Relaxed structures from a DFT study of Re on Si's site at the Lomer edge dislocation in Si (Fd-3m)

They can include metastable forms and reference structures, such as a clean host or a free molecule. Learned potentials proposed many of the starting structures, and made any amorphous part.

The defect in the dipole's cell (ReSi559, charge -1), relaxed in r2SCAN:
560
Lattice="19.118 -19.3038 -1.9265 19.1181 19.3038 1.9234 0 0 15.3992" pbc="T T T"
Si 19.143 -17.241 -0.002
Si 21.179 -15.866 -0.002
Si 17.31 -15.847 -0.002
Si 15.877 -11.682 -0.001
Si 19.612 -11.743 -0.002
Si 23.461 -11.734 -0.002
Si 12.081 -11.612 -0.001
Si 25.445 -10.372 -0.002
Si 14.007 -10.331 -0.001
Si 17.769 -10.32 -0.001
Si 21.541 -10.349 -0.002
Si 8.275 -6.465 0
Si 12.117 -6.467 -0.001
Si 15.822 -6.318 0
Si 19.539 -6.188 -0.001
Si 23.406 -6.164 -0.002
Si 27.357 -6.038 -0.003
Si 31.277 -6.038 -0.003
Si 10.197 -5.233 0
Si 6.493 -5.014 0
Si 13.902 -5.019 -0.001
Si 17.58 -4.822 0
Si 21.408 -4.799 0
Si 25.301 -4.738 -0.001
Si 33.337 -4.74 -0.003
Si 29.319 -4.574 -0.002
Si 9.011 -1.235 -0.001
Si 11.396 -1.237 0
Si 5.408 -0.758 0.001
Si 15.002 -0.759 0
Si 1.531 -0.702 0.001
Si 18.893 -0.697 0.004
Si 35.891 -0.66 -0.002
Si 22.8 -0.628 0.017
Si 31.958 -0.555 -0.011
Si 26.748 -0.511 -0.005
Si 18.835 -18.59 1.923
Si 17.542 -14.49 1.919
Si 21.374 -14.495 1.921
Si 19.503 -13.113 1.921
Si 23.383 -13.138 1.921
Si 15.787 -12.997 1.919
Si 10.191 -9.01 1.921
Si 14.029 -9.033 1.917
Si 17.778 -8.982 1.923
Si 21.549 -8.956 1.922
Si 25.45 -8.936 1.922
Si 29.315 -8.93 1.922
Si 8.263 -7.741 1.924
Si 12.122 -7.745 1.922
Si 15.876 -7.639 1.922
Si 19.626 -7.56 1.923
Si 23.47 -7.569 1.922
Si 27.379 -7.486 1.922
Si 10.2 -3.986 1.924
Si 6.588 -3.712 1.925
Si 13.815 -3.716 1.923
Si 17.404 -3.458 1.923
Si 21.245 -3.422 1.923
Si 25.194 -3.332 1.922
Si 33.46 -3.341 1.922
Si 29.326 -3.11 1.922
Si 8.513 -2.47 1.924
Si 11.891 -2.473 1.924
Si 4.987 -2.093 1.925
Si 15.417 -2.097 1.923
Si 19.221 -2.054 1.923
Si 23.095 -2.009 1.923
Si 35.563 -2.016 1.922
Si 27.089 -1.88 1.922
Si 31.566 -1.893 1.922
Si 7.933 1.9 1.924
Si 12.47 1.898 1.924
Re 26.884 1.865 1.926
Si 3.914 2.027 1.925
Si 16.498 2.029 1.924
Si 20.414 2.077 1.924
Si 34.406 2.108 1.921
Si 24.255 2.157 1.924
Si 30.806 2.515 1.923
Si 10.199 3.111 1.924
Si 6.031 3.344 1.924
Si 14.373 3.342 1.924
Si 18.348 3.445 1.924
Si 22.234 3.504 1.924
Si 28.681 3.494 1.924
Si 32.778 3.724 1.923
Si 25.817 3.936 1.922
Si 8.256 7.482 1.924
Si 12.135 7.481 1.924
Si 16.044 7.57 1.924
Si 19.885 7.571 1.924
Si 23.605 7.649 1.923
Si 27.372 7.739 1.923
Si 10.196 8.923 1.924
Si 14.062 8.932 1.924
Si 17.959 8.961 1.924
Si 21.719 9.006 1.923
Si 25.46 9.018 1.923
Si 29.3 9.007 1.923
Si 23.682 13.004 1.923
Si 16.111 13.138 1.924
Si 19.974 13.118 1.924
Si 18.109 14.504 1.924
Si 21.928 14.495 1.924
Si 29.166 5.026 3.703
Si 19.185 -17.245 3.847
Si 21.204 -15.865 3.847
Si 17.371 -15.844 3.847
Si 15.873 -11.684 3.843
Si 19.611 -11.743 3.845
Si 23.461 -11.734 3.846
Si 12.059 -11.638 3.794
Si 25.445 -10.372 3.846
Si 13.991 -10.35 3.821
Si 17.765 -10.321 3.845
Si 21.54 -10.349 3.845
Si 8.276 -6.465 3.849
Si 12.118 -6.469 3.846
Si 15.823 -6.318 3.845
Si 19.54 -6.188 3.846
Si 23.406 -6.164 3.846
Si 27.357 -6.038 3.847
Si 31.277 -6.038 3.847
Si 10.198 -5.233 3.848
Si 6.494 -5.014 3.849
Si 13.902 -5.02 3.847
Si 17.58 -4.822 3.846
Si 21.409 -4.799 3.846
Si 25.301 -4.737 3.844
Si 33.337 -4.739 3.848
Si 29.319 -4.575 3.847
Si 9.011 -1.235 3.849
Si 11.396 -1.238 3.849
Si 5.408 -0.758 3.849
Si 15.003 -0.759 3.846
Si 1.532 -0.702 3.848
Si 18.891 -0.7 3.844
Si 35.892 -0.66 3.845
Si 22.798 -0.63 3.83
Si 26.747 -0.51 3.849
Si 7.546 0.548 3.849
Si 12.861 0.546 3.848
Si 3.597 0.672 3.849
Si 16.817 0.672 3.847
Si 20.715 0.718 3.841
Si 34.074 0.76 3.848
Si 28.189 1.288 3.815
Si 10.197 4.572 3.849
Si 6.161 4.742 3.848
Si 14.23 4.74 3.848
Si 18.127 4.81 3.847
Si 32.972 5.021 3.839
Si 8.229 6.033 3.848
Si 12.163 6.032 3.848
Si 16.121 6.167 3.85
Si 19.987 6.2 3.845
Si 31.09 6.34 3.791
Si 25.457 10.302 3.848
Si 14.061 10.367 3.849
Si 17.958 10.351 3.85
Si 16.039 11.736 3.849
Si 23.615 11.691 3.849
Si 12.135 11.817 3.849
Si 19.876 11.753 3.85
Si 18.287 15.875 3.849
Si 22.116 15.851 3.849
Si 20.305 17.256 3.848
Si 10.196 -10.28 3.853
Si 31.961 -0.555 3.856
Si 24.643 0.792 3.86
Si 30.539 1.249 3.864
Si 21.95 4.833 3.858
Si 25.583 5.108 3.888
Si 23.657 6.368 3.869
Si 27.41 6.483 3.865
Si 21.721 10.336 3.851
Si 18.841 -18.588 5.773
Si 17.566 -14.485 5.771
Si 21.386 -14.494 5.772
Si 19.52 -13.108 5.772
Si 23.39 -13.136 5.772
Si 15.817 -12.987 5.776
Si 10.2 -9.002 5.777
Si 14.023 -9.045 5.751
Si 17.778 -8.983 5.769
Si 21.547 -8.957 5.77
Si 25.449 -8.937 5.772
Si 29.315 -8.931 5.772
Si 8.266 -7.739 5.774
Si 12.129 -7.74 5.774
Si 15.871 -7.646 5.762
Si 19.625 -7.56 5.77
Si 23.469 -7.571 5.77
Si 27.378 -7.487 5.771
Si 10.201 -3.987 5.774
Si 6.588 -3.712 5.773
Si 13.816 -3.716 5.771
Si 17.401 -3.463 5.772
Si 21.243 -3.417 5.764
Si 25.184 -3.342 5.771
Si 33.461 -3.344 5.776
Si 29.321 -3.121 5.778
Si 8.513 -2.47 5.773
Si 11.891 -2.474 5.774
Si 4.987 -2.092 5.774
Si 15.417 -2.096 5.771
Si 19.214 -2.052 5.77
Si 23.095 -2.002 5.761
Si 35.561 -2.014 5.771
Si 27.08 -1.897 5.774
Si 31.565 -1.903 5.778
Si 7.939 1.899 5.773
Si 12.461 1.896 5.773
Si 3.931 2.026 5.774
Si 16.471 2.023 5.772
Si 20.332 2.056 5.769
Si 24.139 2.111 5.774
Si 34.502 2.101 5.77
Si 27.619 2.435 5.779
Si 30.996 2.494 5.78
Si 10.199 3.11 5.773
Si 6.04 3.344 5.773
Si 14.358 3.342 5.773
Si 18.312 3.438 5.771
Si 22.141 3.464 5.774
Si 25.727 3.738 5.766
Si 32.914 3.734 5.776
Si 29.279 3.985 5.752
Si 8.256 7.481 5.773
Si 12.135 7.48 5.773
Si 16.044 7.57 5.774
Si 19.887 7.568 5.774
Si 23.602 7.658 5.794
Si 27.391 7.764 5.78
Si 10.196 8.922 5.773
Si 14.062 8.932 5.774
Si 17.961 8.958 5.774
Si 21.715 9.01 5.783
Si 25.462 9.02 5.774
Si 23.683 13.004 5.773
Si 16.111 13.139 5.774
Si 19.974 13.119 5.775
Si 18.109 14.505 5.774
Si 21.928 14.496 5.774
Si 19.189 -17.245 7.698
Si 21.208 -15.864 7.698
Si 17.378 -15.84 7.698
Si 15.889 -11.673 7.699
Si 19.62 -11.74 7.697
Si 23.465 -11.734 7.697
Si 12.113 -11.565 7.699
Si 25.447 -10.372 7.697
Si 10.194 -10.284 7.699
Si 14.034 -10.3 7.699
Si 17.779 -10.313 7.699
Si 21.545 -10.347 7.697
Si 8.278 -6.464 7.699
Si 12.125 -6.464 7.698
Si 15.813 -6.334 7.697
Si 19.538 -6.19 7.694
Si 23.4 -6.168 7.696
Si 27.355 -6.043 7.699
Si 31.278 -6.043 7.699
Si 10.201 -5.234 7.699
Si 6.496 -5.013 7.699
Si 13.906 -5.016 7.697
Si 17.572 -4.832 7.696
Si 21.405 -4.797 7.691
Si 25.295 -4.745 7.695
Si 33.338 -4.743 7.699
Si 29.318 -4.582 7.699
Si 9.009 -1.238 7.698
Si 11.393 -1.24 7.699
Si 5.41 -0.759 7.699
Si 14.991 -0.763 7.697
Si 1.534 -0.703 7.699
Si 18.864 -0.709 7.697
Si 22.744 -0.661 7.695
Si 35.894 -0.661 7.697
Si 26.677 -0.554 7.7
Si 31.953 -0.542 7.697
Si 7.547 0.548 7.699
Si 12.853 0.546 7.698
Si 3.6 0.673 7.699
Si 16.799 0.669 7.698
Si 20.675 0.711 7.696
Si 24.553 0.771 7.697
Si 34.085 0.77 7.697
Si 28.121 1.24 7.712
Si 30.499 1.25 7.698
Si 10.198 4.571 7.698
Si 6.166 4.742 7.698
Si 14.228 4.739 7.698
Si 18.125 4.808 7.697
Si 21.939 4.82 7.698
Si 25.614 5.031 7.694
Si 33.009 5.031 7.699
Si 29.297 5.224 7.688
Si 8.232 6.033 7.698
Si 12.163 6.032 7.698
Si 16.121 6.166 7.698
Si 19.987 6.199 7.699
Si 23.686 6.319 7.699
Si 27.394 6.483 7.699
Si 31.212 6.463 7.692
Si 21.719 10.34 7.706
Si 25.46 10.304 7.698
Si 14.061 10.367 7.699
Si 17.959 10.35 7.699
Si 16.039 11.735 7.699
Si 23.616 11.692 7.699
Si 12.134 11.817 7.699
Si 19.874 11.756 7.702
Si 18.285 15.878 7.698
Si 22.116 15.853 7.698
Si 20.304 17.258 7.697
Si 18.841 -18.589 9.623
Si 17.566 -14.485 9.624
Si 21.386 -14.494 9.623
Si 19.52 -13.108 9.623
Si 23.39 -13.136 9.622
Si 15.817 -12.987 9.622
Si 10.201 -9.001 9.621
Si 14.024 -9.044 9.646
Si 17.78 -8.979 9.627
Si 21.546 -8.957 9.623
Si 25.447 -8.937 9.622
Si 29.315 -8.933 9.622
Si 8.266 -7.739 9.624
Si 12.13 -7.738 9.623
Si 15.871 -7.644 9.635
Si 19.628 -7.555 9.625
Si 23.466 -7.571 9.622
Si 27.378 -7.491 9.622
Si 10.199 -3.988 9.624
Si 6.587 -3.713 9.624
Si 13.813 -3.718 9.625
Si 17.394 -3.467 9.621
Si 21.228 -3.431 9.622
Si 25.17 -3.351 9.622
Si 33.46 -3.341 9.622
Si 29.317 -3.12 9.622
Si 8.511 -2.471 9.623
Si 11.889 -2.475 9.624
Si 4.987 -2.092 9.624
Si 15.412 -2.097 9.623
Si 19.205 -2.057 9.622
Si 23.07 -2.016 9.622
Si 35.563 -2.014 9.622
Si 27.066 -1.908 9.623
Si 31.565 -1.894 9.622
Si 7.939 1.899 9.624
Si 12.459 1.896 9.624
Si 3.933 2.026 9.624
Si 16.464 2.023 9.623
Si 20.324 2.054 9.623
Si 24.119 2.102 9.624
Si 34.509 2.103 9.622
Si 27.617 2.473 9.623
Si 30.993 2.479 9.623
Si 10.198 3.11 9.624
Si 6.041 3.344 9.624
Si 14.355 3.342 9.624
Si 18.305 3.438 9.623
Si 22.131 3.463 9.624
Si 25.706 3.735 9.622
Si 32.913 3.728 9.623
Si 29.3 3.99 9.623
Si 8.258 7.481 9.623
Si 12.136 7.48 9.623
Si 16.045 7.568 9.623
Si 19.886 7.567 9.623
Si 23.616 7.632 9.623
Si 27.382 7.755 9.623
Si 10.197 8.922 9.623
Si 14.064 8.93 9.623
Si 17.961 8.958 9.624
Si 21.726 8.995 9.623
Si 25.459 9.02 9.623
Si 23.684 13.006 9.622
Si 16.112 13.137 9.625
Si 19.971 13.125 9.623
Si 18.107 14.508 9.623
Si 21.928 14.497 9.623
Si 19.185 -17.245 11.549
Si 21.204 -15.865 11.548
Si 17.371 -15.844 11.549
Si 23.46 -11.734 11.548
Si 25.444 -10.372 11.548
Si 10.197 -10.279 11.544
Si 21.539 -10.349 11.549
Si 23.401 -6.168 11.548
Si 27.355 -6.042 11.545
Si 31.279 -6.043 11.544
Si 10.198 -5.232 11.55
Si 6.494 -5.014 11.549
Si 25.295 -4.746 11.548
Si 33.338 -4.743 11.545
Si 29.319 -4.583 11.545
Si 9.009 -1.238 11.549
Si 11.392 -1.24 11.549
Si 5.409 -0.759 11.55
Si 14.991 -0.762 11.549
Si 1.534 -0.703 11.55
Si 18.863 -0.71 11.548
Si 35.894 -0.661 11.547
Si 26.678 -0.555 11.546
Si 31.953 -0.543 11.547
Si 7.547 0.548 11.549
Si 12.853 0.546 11.549
Si 3.6 0.672 11.549
Si 16.8 0.67 11.549
Si 20.676 0.71 11.549
Si 34.085 0.77 11.547
Si 28.121 1.239 11.533
Si 30.5 1.25 11.549
Si 10.198 4.571 11.549
Si 6.166 4.742 11.549
Si 14.228 4.739 11.549
Si 18.125 4.808 11.549
Si 21.939 4.82 11.549
Si 33.009 5.031 11.546
Si 8.232 6.033 11.549
Si 12.163 6.032 11.549
Si 16.12 6.166 11.549
Si 19.987 6.199 11.548
Si 23.686 6.32 11.546
Si 27.394 6.483 11.546
Si 17.96 10.349 11.548
Si 21.72 10.341 11.54
Si 25.46 10.304 11.548
Si 14.062 10.364 11.548
Si 16.04 11.732 11.549
Si 23.616 11.693 11.547
Si 12.136 11.812 11.548
Si 19.874 11.756 11.544
Si 18.286 15.877 11.549
Si 22.116 15.853 11.548
Si 20.305 17.257 11.548
Si 15.873 -11.683 11.554
Si 19.611 -11.742 11.55
Si 12.06 -11.638 11.604
Si 13.991 -10.349 11.576
Si 17.766 -10.319 11.551
Si 8.276 -6.465 11.55
Si 12.118 -6.468 11.551
Si 15.823 -6.317 11.553
Si 19.54 -6.186 11.552
Si 13.902 -5.019 11.551
Si 17.58 -4.82 11.551
Si 21.407 -4.795 11.554
Si 22.744 -0.662 11.551
Si 24.553 0.77 11.551
Si 25.614 5.031 11.551
Si 29.298 5.225 11.558
Si 31.212 6.465 11.553
Si 18.834 -18.591 13.473
Si 17.542 -14.49 13.476
Si 21.374 -14.495 13.474
Si 19.504 -13.112 13.474
Si 23.382 -13.138 13.473
Si 15.788 -12.996 13.478
Si 10.191 -9.01 13.477
Si 14.029 -9.033 13.48
Si 17.778 -8.982 13.475
Si 21.547 -8.956 13.473
Si 25.449 -8.936 13.472
Si 29.314 -8.93 13.472
Si 8.263 -7.741 13.474
Si 12.122 -7.745 13.476
Si 15.876 -7.638 13.476
Si 19.626 -7.559 13.474
Si 23.469 -7.57 13.474
Si 27.378 -7.487 13.472
Si 10.199 -3.986 13.474
Si 6.587 -3.712 13.475
Si 13.815 -3.715 13.475
Si 17.403 -3.457 13.477
Si 21.244 -3.416 13.481
Si 25.184 -3.344 13.471
Si 33.461 -3.344 13.469
Si 29.321 -3.122 13.465
Si 8.511 -2.47 13.474
Si 11.89 -2.473 13.475
Si 4.986 -2.092 13.475
Si 15.416 -2.095 13.474
Si 19.216 -2.048 13.477
Si 23.096 -2.001 13.485
Si 35.562 -2.015 13.472
Si 27.079 -1.9 13.47
Si 31.565 -1.903 13.466
Si 7.938 1.899 13.474
Si 12.461 1.896 13.474
Si 3.93 2.026 13.475
Si 16.471 2.023 13.474
Si 20.333 2.056 13.477
Si 24.139 2.111 13.473
Si 34.501 2.101 13.473
Si 27.619 2.436 13.466
Si 30.995 2.494 13.467
Si 10.199 3.11 13.475
Si 6.039 3.344 13.474
Si 14.358 3.342 13.475
Si 18.312 3.438 13.475
Si 22.141 3.464 13.474
Si 25.727 3.738 13.477
Si 32.914 3.734 13.47
Si 29.28 3.985 13.493
Si 8.256 7.481 13.474
Si 12.135 7.48 13.474
Si 16.044 7.569 13.474
Si 19.888 7.568 13.473
Si 23.602 7.659 13.451
Si 27.392 7.764 13.465
Si 10.196 8.921 13.474
Si 14.063 8.931 13.474
Si 17.961 8.958 13.474
Si 21.715 9.011 13.462
Si 25.462 9.02 13.472
Si 23.682 13.005 13.472
Si 16.112 13.137 13.472
Si 19.974 13.119 13.472
Si 18.109 14.505 13.473
Si 21.928 14.496 13.473
Si 7.545 0.548 15.399
Si 12.861 0.547 15.399
Si 3.596 0.672 15.399
Si 16.817 0.672 15.399
Si 20.717 0.719 15.405
Si 24.647 0.793 15.388
Si 34.073 0.76 15.394
Si 30.535 1.249 15.382
Si 28.185 1.29 15.431
Si 10.197 4.572 15.399
Si 6.161 4.742 15.399
Si 14.23 4.739 15.4
Si 18.127 4.81 15.399
Si 21.949 4.833 15.389
Si 32.972 5.021 15.406
Si 25.583 5.109 15.355
Si 8.229 6.033 15.399
Si 12.163 6.032 15.4
Si 16.122 6.167 15.398
Si 19.987 6.2 15.402
Si 23.656 6.368 15.376
Si 27.411 6.483 15.38
Si 21.721 10.336 15.395
Si 25.457 10.302 15.398
Si 14.061 10.367 15.398
Si 17.958 10.351 15.398
Si 16.039 11.735 15.398
Si 23.615 11.691 15.397
Si 12.134 11.817 15.398
Si 19.876 11.753 15.397
Si 18.286 15.876 15.398
Si 22.115 15.852 15.398
Si 20.304 17.258 15.399
Si 29.167 5.025 15.543
Si 31.09 6.34 15.453
